| Crystal | Space group | Case | Method | Remark | Result |
|---|---|---|---|---|---|
| amorphous SiO2 with 4.1 OH/nm² | - | band of the N-C stretch of CH2 bonded to C and N (mixed with the N-C stretch of CH3 bonded to N; skeletal bend at Hf bonded to two N and two O; 2 modes per cell) at the reacting site after the step O-H* + O-Hf(NEtMe)3* → (O)2Hf(NEtMe)2* + HNEtMe (earlier: Hf(NEtMe)4 binds at O-H and loses NEtMe as HNEtMe), 1.5 nm² supercell | r²SCAN+rVV10 | such values missed their lab check in r2SCAN+rVV10; one small patch, and a learned potential made the glass; the product may have lower forms | intensity-weighted mean harmonic frequency 1170 cm^-1 |
| Ru_3 cluster on hydroxylated α-Al2O3(0001) with 15.3 bridging OH groups per nm² | - | lowest-energy isomer identified, without surface reaction | PBEsol | the same calculation in r2SCAN+rVV10 missed its lab check | formation energy per atom with respect to bulk metal 4.31 eV; energy released per atom on forming the adsorbed cluster from free gas-phase atoms (positive if exothermic) 3.46 eV |
| bare Mo(110) surface | - | one impact of a neutral 25 eV Ar atom, θ = 0° from the surface normal, impact parameter b = 0.87 Å (Mo, top layer) and 0.84 Å (Mo, depth 2.1 Å), T_slab = 0 K, depth = 0 at the topmost host atom, negative above | r²SCAN molecular dynamics | one trajectory, not a mean | increase in potential energy at t = 1.2 fs -0.03 eV; increase in potential energy at t = 7.1 fs -0.01 eV; increase in potential energy at t = 13 fs 0.18 eV; increase in potential energy at t = 19 fs 1.19 eV; increase in potential energy at t = 25.3 fs 7.80 eV; increase in potential energy at t = 30 fs 14.71 eV |
| amorphous InGaZnO4 | - | O atom (bonded to 1 Ga and 3 Zn; 3.19 Å from the defect) at an O vacancy holding one H (charge -1; as H on metal; the missing O was bonded to 3 In and 1 Zn; nearest metals Zn at 1.6 Å, In at 1.9 Å, In at 2.4 Å, In at 2.4 Å and Ga at 3.5 Å) | HSE06 on r²SCAN geometries | such values missed their lab check; a learned potential made the glass; metals trap two of the electrons, and in HSE06 such forms are almost never as stable as charge +1 | electric quadrupole coupling constant C_Q of the O-17 nucleus -2.93 MHz |
| dissociative attachment process e + SnH3(CF3) → H⁻ + SnH2(CF3) in the gas phase | - | - | r²SCAN-D4//ωB97X-D3(BJ) | not checked against measurements | thermochemical threshold Eth(0 K) 2.42 eV |
| SiH3Cl adsorbed on Ir(111), with a quarter layer of O in fcc hollows (2×2) | - | coverage 0.98 per nm², intact | RPBE | not checked against measurements; at best metastable, as a reacted form is lower in r2SCAN+rVV10 | E_ads (negative for stable adsorption) -0.02 eV |
| C2H2* ⟶ CHC* + H* at the Al-terminated (110) facet of γ-phase TiAl | - | - | harmonic transition-state theory on optB88-vdW//rev-vdW-DF2 | the same calculation in rev-vdW-DF2 missed its lab check on barriers | decadic logarithm of the forward rate coefficient in s⁻¹ at 200 °C 8.7; decadic logarithm of the forward rate coefficient in s⁻¹ at 300 °C 9.5; decadic logarithm of the forward rate coefficient in s⁻¹ at 400 °C 10.1; log₁₀(k_−1/s⁻¹), reverse step, per site with θ = 1 for each reacting adsorbate, T = 300 °C 5.8; log10 of the probability of reaction per surface impingement from the gas at 300 °C 0.0 |
| antipolar Pbca phase of Hf0.5Zr0.5O2 with Gd substituted on 6.25% of the cation sites and 1.56% of the O sites vacant for charge compensation | - | epitaxially strained to the (111) plane of the polar phase at -2% biaxial strain, in its own lowest-energy orientation, single Hf15Zr15Gd2O63 SQS | PBEsol | not checked against measurements | total energy relative to the ferroelectric orthorhombic (Pca2_1) film -9.0 meV per formula unit |
| SiH2 on Si(100)-(2×1) bearing an OH–H pair on every dimer in the same-side (non-alternating) arrangement along the row | - | molecularly adsorbed at 0.85 per nm² | ωB97M-V//r²SCAN+rVV10 | not checked against measurements; at best metastable, as a reacted form is lower in r2SCAN+rVV10 | E_ads (negative for stable adsorption) -1.38 eV |
| Al(CH3)3 adsorbed on Al-terminated RuAl(100) precovered with 2.5 acac per nm² | - | 1.61 nm² cell, acac: acetylacetonate | optB88-vdW//rev-vdW-DF2 | the same calculation in rev-vdW-DF2 missed its lab check on clean surfaces; the clean surface's cell may differ in width; it binds differently on the clean surface | change in E_ads with respect to the pristine surface (positive = less strongly bound) -0.24 eV |
| Sn_Co in CoSi2(110) (top surface layer, Co/Si-terminated) | - | Sn moves off-site on relaxation | r²SCAN+rVV10 on rescaled rev-vdW-DF2 geometries | the same calculation in rev-vdW-DF2 missed its lab check on pure metals | substitution energy (Sn taken from solid α-Sn, Co returned to ferromagnetic solid Co) 0.35 eV; segregation energy relative to the equivalent site 3.8 Å below the surface (negative if this site is favored) -3.53 eV |
| rocksalt magnesium oxide | - | carbon substituting for oxygen, defect conc. 1E20/cm³, zero charge, 2 unpaired e⁻, temp. 300 K, relaxation-time approx. | HSE06 (partly with r²SCAN force constants) + T-matrix and Boltzmann transport | the same calculation in r2SCAN missed its lab check; leaves out scattering by the defect's spin or reorientation; the change in the bonds probably reaches beyond the atoms calculated | 50% accumulation frequency of the lattice thermal conductivity 6.0 THz; Λph at 50% cumulative κph 34 nm |
| lanthanum-doped ZrO2 in the polar Pca2_1 phase, La on 6.25% of cation sites with compensating V_O on 1.56% of O sites | - | ε_biax = -1%, (001) film, one Zr30La2O63 SQS, monodomain, axes: 1 long, 3 along P (P = 0 in fluorite) | r²SCAN+rVV10 | not checked against measurements | elastic stiffness C44 83 GPa; elastic stiffness C55 82 GPa; elastic stiffness C66 116 GPa |
| an isolated pair of neutral Pd and Re atoms | - | lowest electronic state found, head-on collision, by centre-of-mass energy | scalar-relativistic r²SCAN | not checked against measurements | classical turning point at 300 eV 0.957 Å; classical turning point at 1000 eV 0.729 Å; classical turning point at 3000 eV 0.536 Å |
| Cu(dmap)2 adsorbed on Cu(111) | - | dmap: 1-dimethylamino-2-propoxide | RPBE//rev-vdW-DF2 | the same calculation in rev-vdW-DF2 missed its lab check | adsorption energy (negative values indicate binding) 0.02 eV; ΔE_form, energy zero set by solid Cu and CH4, H2O, NH3 and H2 gases 13.12 eV |
| clean NiAl(110) with adsorbed BF3 | - | molecularly adsorbed at 1.08 per nm² | r²SCAN+rVV10 | this method missed its lab check | E_ads (negative for stable adsorption) -0.36 eV |
| Si2H6 on 4H-polytype SiC(0001) whose top Si atoms each carry one H | - | molecularly adsorbed at 1.02 per nm² | r²SCAN+rVV10 | not checked against measurements | E_ads (negative for stable adsorption) -0.19 eV |
| gaseous MoCp(OMe)2 | - | name: (cyclopentadienyl)dimethoxomolybdenum | ωB97M-V//ωB97X-D3(BJ) | not checked against measurements | adiabatic ionization potential 5.75 eV; EA (adiabatic) 0.74 eV; VDE of the anion 1.08 eV |
| substitutional Ta on the Cu site in amorphous Cu50Ta50 | - | mean of the per-site values | r2SCAN | this method missed its lab check; a learned potential made the glass; only 1 site gave a value; sites were chosen for an easy hop of the host's atom | activation energy of the vacancy hop relative to that of Cu itself (difference in barriers minus vacancy binding) -0.25 eV |
| HfB2 | P6/mmm | Cu migration by the interstitial mechanism | r2SCAN | - | q_Bader(Cu) at the transition state -0.40 e; Cu magnetic moment at the saddle point 0.0 μB; V_rel (saddle point) 18.3 Å3; nearest copper-boron distance at the transition state 2.03 Å; nearest copper-hafnium distance at the transition state 2.08 Å |
| gaseous CoBr⁻ | - | quartet, anion of: cobalt monobromide | PBE0-D3(BJ)//ωB97X-D3(BJ) | the doublet is spin-contaminated, so the true gap may differ much; a ground state's spin is unsure | Eel(doublet) − Eel(quartet) 0.39 eV |
| am-Ga2O3 | - | O atom (of a hydroxyl; neighbours Ga at 1.89 Å (which has 5 O), Ga at 1.96 Å (5 O); H at 0.980 Å; 0.98 Å from the defect) at interstitial H (charge -1; as a hydroxyl; nearest metals Ga at 2.4 Å, Ga at 2.4 Å, Ga at 2.5 Å, Ga at 2.8 Å and Ga at 3.2 Å) | r2SCAN | such values missed their lab check; a learned potential made the glass; metals trap two of the electrons, and in HSE06 such forms are almost never as stable as charge +1; includes a lasting rearrangement of the glass | electric quadrupole coupling constant C_Q of the O-17 nucleus 6.81 MHz; η (EFG) 0.51 |
| wurtzite Al0.67Sc0.33N with La on 8.33% of the cation sites | - | (0001) film at 0% biaxial strain, one quasi-random Al28Sc16La4N48 cell | r²SCAN+rVV10 | - | mean in-plane Born effective charge of Al (plane normal to c) 2.67 e; mean transverse (Born) effective charge Z*T of Al for displacement and polarization along c 2.74 e; mean in-plane Born effective charge of Sc (plane normal to c) 3.05 e; mean transverse (Born) effective charge Z*T of Sc for displacement and polarization along c 3.33 e; mean in-plane Born effective charge of La (plane normal to c) 3.83 e; mean transverse (Born) effective charge Z*T of La for displacement and polarization along c 3.77 e |
| bare Ru(0001) surface | - | reaction Hf(NMe2)4 → Hf(NMe2)3* + NMe2* (Hf(NMe2)4 = tetrakis(dimethylamido)hafnium) at a full inhibitor layer of benzaldehyde (bound by benzaldehyde → C7H5O* + ½ H2; 2.5 per nm²), surface cell area 1.57 nm², p = 10 Pa | transition-state theory on optB88-vdW//r²SCAN+rVV10 | not checked against measurements; an unconfirmed saddle; the inhibitors move aside, over an unknown barrier; the product can fall back, so it assumes a further step that takes 1 s; with estimated vibrations | log10(r_net / s⁻¹) per site at 150 °C, competing reactions neglected -19.0; log10(r_net / s⁻¹) per site at 250 °C, competing reactions neglected -19.1; log10(r_net / s⁻¹) per site at 350 °C, competing reactions neglected -19.2 |
| the gas-phase reaction Ti(NHEt)(NMe2)3 → TiH(NMe2)3 + HN=CHMe | - | - | ωB97M-V//PBE0-D3(BJ) | not checked against measurements; the saddle lies below the separated products | one-step enthalpy of the transition state relative to the reactants at 298 K 171.9 kJ/mol; Gibbs free energy of activation at 298 K and 1 bar (one step) 179 kJ/mol; Gibbs free energy of activation at 500 K and 1 bar (one step) 182 kJ/mol; Gibbs free energy of activation at 700 K and 1 bar (one step) 183 kJ/mol |
| first TS of Ge-Si cleavage (SiGe cluster model Ge(OH)3-SiH3, etching species F⁻, aqueous) | - | 3 further explicit waters, etchant at 1 mol/L, associative path; at this point: Ge-F forms | ωB97M-V/SMD//B3LYP-D4 | - | Wiberg bond order between the central Ge and the leaving Si 0.92; intrinsic atomic orbital partial charge on the central germanium atom 1.31 e; IAO atomic charge on the departing Si atom 0.45 e; Ge-F WBO (bond being formed) 0.14 |
| hydroxylated m-ZrO2(-111) with 4.5 bridging OH/nm² | - | reaction [C4H9O]* + Ru(tmm)(CO)3 → [C4H9O]Ru(tmm)(CO)2* + CO (Ru(tmm)(CO)3 = tricarbonyl(trimethylenemethane)ruthenium) at a full inhibitor layer of butanal (bound by butanal + H* → C4H9O*; 3.0 per nm²), less one molecule per cell,, 1.33 nm² surface unit cell | ωB97M-V//r²SCAN+rVV10 | not checked against measurements | reaction energy from the separated reactants to the adsorbed products 0.30 eV |
| wurtzite CoO(0001) with 5.7 bridging OH per nm² (a model of cobalt's native oxide) versus amorphous SiO2 with 4.1 OH per nm² | - | initial uptake of tricarbonyl(trimethylenemethane)ruthenium after the inhibitor acetic acid (100 Pa; a full layer wherever it stays), under 10 Pa of precursor | transition-state theory on HSE06-D3(BJ)//r²SCAN+rVV10 (no better than guessing on published processes) | r2SCAN+rVV10 missed its lab check on sticking probabilities; first steps on ideal surfaces, not a film's selectivity; one patch of a glass that a learned potential made; the reference surface relaxed to a lower form; the slab has a lower form; this approach missed its lab check on selectivity; uptake on SiO2 may be too high; uptake on oxidised Co may be too high | log10(rate on oxidised Co / rate on SiO2) at 150 °C -6.3; log10(rate on oxidised Co / rate on SiO2) at 250 °C -4.9 |
| reaction Ti(N(CH3)2)4(g) + 2 SiH3N(CH3)2(g) → TiSi2(s) + 6 CH3NCH2(g) + 6 H2(g) | - | - | ωB97M-V with measured sublimation enthalpies and rev-vdW-DF2's formation energy of the solid | this method missed its lab check | reaction enthalpy ΔH at T = 298 K 6.20 eV |
| amorphous multicomponent oxide with In, Ga and Zn cations in a mole ratio of 1:1:2 | - | O atom (bonded to 1 Ga and 2 Zn; to 1 Ga and 3 Zn without the defect; 3.43 Å from the defect) at an O vacancy (charge 0; the missing O was bonded to 1 In, 1 Ga and 2 Zn; nearest metals Zn at 1.6 Å, In at 1.9 Å, Zn at 2.3 Å, Ga at 2.5 Å and Zn at 3.2 Å) | HSE06 on r²SCAN geometries | such values missed their lab check; a learned potential made the glass; it may ionize in a larger cell; includes a lasting rearrangement of the glass | electric quadrupole coupling constant C_Q of the O-17 nucleus 4.26 MHz |
| Rh3Nb | Pm-3m | - | RPBE | not checked against measurements | ρλ at constant λ 9.44 ×10⁻¹⁶ Ω m² |
| Rh vacancy on Si-terminated B20 RhSi(110) | - | lowest-energy termination, no surface reconstruction | r2SCAN | not checked against measurements; a lower path may exist | hTST prefactor for jumps across [001] 140 THz; magnitude of the imaginary phonon frequency at the diffusion saddle point, across [001] 2.5 THz |